Computed values

Calculations on Te replacing Sb at the coherent twin interface with (111) twin plane in GaSb (F-43m) (a rotation twin, charge +1) with PBEsol on r2SCAN geometries (remark: not checked against measurements) yield a dopant segregation energy at the site closest to the fault plane, taken from the side of the polar fault with the lower dopant energy, negative values meaning segregation is favored of -0.022 eV.

Calculations on an In atom (neighbours O at 2.15, 2.20, 2.20, 2.21, 2.22 and 2.54 Å; nearest metal Zn at 3.08 Å) in non-crystalline In–Ga–Zn oxide with [In]:[Ga]:[Zn] = 1:1:2 (defect-free, quenched sample 6) with HSE06 ΔSCF on r2SCAN geometries (remark: not checked against measurements; a learned potential made the glass) yield an indium 3d core-level binding energy minus its mean value in the film without defects of 0.17 eV.